DFT results

crystal & space group & case & method & result \\
\hline
Ag$_3$Zn$_2$F$_7$ & I4/mmm, No. 139 & at 16 GPa & r2SCAN & a-axis length 3.818 Å; c 19.10 Å; density 7.004 g/cm^3; avg. NN distance r$_{NN}$ 2.024 Å; minimum first-shell distance around Ag 2.163 Å; longest Ag–neighbour distance in the first coordination sphere 2.700 Å \\
Sr$_2$TiSnO$_6$ & Fm$\bar{3}$m, No. 225 & - & r2SCAN & density 5.748 g/cm^3; avg. NN distance r$_{NN}$ 2.131 Å; a-axis length 7.968 Å; average distance from the Sr site to its 12 nearest neighbors 2.817 Å \\
Sr2HfPbO6 & R3 & - & GW (G0W0@r2SCAN) & computed direct band gap 4.021 eV \\
Si13C & I-4m2 & - & LDA & average DOS within approximately ±0.4 eV of the Fermi level 0.060 states/eV per atom \\
Na2Al2SeS3 & C2 & - & HSE06 & atomic volume 23.5 A^3/atom \\
MgCd2F6 & P-31m & on the lattice of MgZn2F6 & CHGNet 0.3.0 (machine-learned potential) & second-order elastic constant C$_{44}$ 40.82 GPa; Poisson's ratio ν$_H$ in the Hill approximation 0.440; polycrystalline longitudinal elastic wave velocity v$_l$ 5.341 km s⁻¹; aggregate shear-wave velocity V$_S$ 1.749 km s⁻¹; Debye temperature from elastic constants 260.6 K \\
MnO2 & Pnnm & - & WC & magnetic moment per atom 0.00 μB/atom \\
DyMoO4 & I41/amd & - & MACE-MPA-0 (machine-learned potential) & second-order elastic constant C$_{44}$ 26.17 GPa; Poisson's ratio ν$_H$ in the Hill approximation 0.408 \\